Computed values

amorphous InGaZnO₄ with a low mass density of 5.53 g cm⁻³, Ga atom (neighbours O at 1.89, 1.90, 1.92, 1.95 and 1.95 Å; nearest metal Zn at 2.72 Å), defect-free, quenched sample 7 by r2SCAN (remark: not checked against measurements; a learned potential made the glass) => initial-state chemical shift of the Ga 1s binding energy from its mean in the defect-free film -0.10 eV